Crystal  Symmetry  System  Functional  Remark  Result
BaAuZn2Ga  I4mm  Hf_Ba, on 1 of 5 sublattice sites  DFT (LDA)  -  density of electronic states g(E) within roughly 0.4 eV on either side of the Fermi level 0.435 states/eV per atom
Hf3ZrTiN5  R3m  Se_N (site 2 of 5), on 1 of 20 sublattice sites  DFT-r2SCAN  -  lattice parameter a 3.212 Å; c 39.28 Å; avg. dopant–NN distance (6 neighbors) 2.522 Å; per-atom volume change ΔV/V_0 3.479 %
La3AuZn2  -  (110) film, about 8 Å thick  DFT-PBEsol  -  density of electronic states g(E) within roughly 0.2 eV on either side of the Fermi level 1.110 states/eV per atom
Pt2Ni2Cu3Ru  I4mm  -  MACE-MPA-0 (machine-learned potential)  -  B_0 189 GPa
CsKPdH2  I4mm  (110) facet, film 6.0 angstroms in thickness  TPSS  doubtful: it includes the strain energy of another functional's geometry  surface formation energy 0.13 J m⁻²
AuAg3  Cmcm  -  SevenNet-l3i5 (machine-learned potential)  -  average volume per atom 18.1 Å3/atom
BaPt2As2  I4/mmm  -  DFT-r2SCAN  -  average volume per atom 21.0 Å3/atom
HfAu6In  C2/m  -  WC  -  density of electronic states g(E) within roughly 0.4 eV on either side of the Fermi level 0.261 states/eV per atom
monoclinic aluminium niobate  -  Mn_Nb, on 1 of 6 sublattice sites  TM  -  total magnetization of the cell 2 μB; maximum local spin moment 2.409 μB
TiAl7  C2/m  -  SCAN+rVV10  -  density of electronic states g(E) within roughly 0.4 eV on either side of the Fermi level 0.468 states/eV per atom
CsRbK2Ca4Sb4  I4mm  -  DFT-PBEsol  -  E_mix (ref. RbKCa2Sb2 and CsKCa2Sb2, both P4mm) 0.264 meV per atom
Pd3Se8  R-3  Cu_Pd, on 1 of 9 sublattice sites  DFT-r2SCAN  -  energy of substitution 0.53 eV
Cd2SnGeP4  I-4  Pb substituting for Sn, 1 in 4  DFT-r2SCAN  -  lattice parameter a 5.857 Å; c 11.27 Å; avg. dopant–NN distance (4 neighbors) 2.603 Å; per-atom volume change ΔV/V_0 0.752 %
HfTiSSe3  Pm  sheet, layer number N = 1  DFT (LDA)  doubtful: it includes the strain energy of another functional's geometry  E_f -1.23 eV/atom
LiMn3S4F2  P-3m1  Cl_S (3-fold site), on 1 of 12 sublattice sites  rVV10  -  lattice parameter a 3.426 Å; c 15.85 Å; avg. dopant–NN distance (3 neighbors) 2.503 Å; per-atom volume change ΔV/V_0 0.041 %
In3GaTe2Se2  R3m  Se_Te⁰ (site 1 of 2), relative to the pure elements, supercell of 32 atoms  r2SCAN+D3(BJ)  -  energy of formation -0.55 eV
Co3Ag  P-6m2  -  DFT-r2SCAN  -  net magnetic moment μ 1.38 μB per atom
PtCu2Al2  P3m1  (11-20) surface, 4.1 Å film  DFT-r2SCAN  -  surface formation energy 1.45 J m⁻²
Ga3PAsSb  Cmc2_1  -  DFT (LDA)  -  reciprocal of the direction-averaged inverse hole effective mass 0.088 m_e
Mo3Co5  Cmmm  -  PET-OMat-S (machine-learned potential)  -  E_f 0.05 eV/atom
MgRhPdGa  F-43m  -  DFT-r2SCAN  -  density of electronic states g(E) within roughly 0.4 eV on either side of the Fermi level 0.371 states/eV per atom
Hf4CuZn3  P4/mmm  (110) surface, 4.6 Å film  DFT-PBEsol  doubtful  density of electronic states g(E) within roughly 0.2 eV on either side of the Fermi level 0.996 states/eV per atom
GaSb (gallium antimonide)  R-3m  (11-20) facet, film 8.7 angstroms in thickness  DFT-PBEsol  -  surface formation energy 0.58 J m⁻²
BaPdAg2In4  R-3m  Cu substituting for Pd, 1 in 4  DFT-r2SCAN  -  density of electronic states g(E) within roughly 0.4 eV on either side of the Fermi level 0.384 states/eV per atom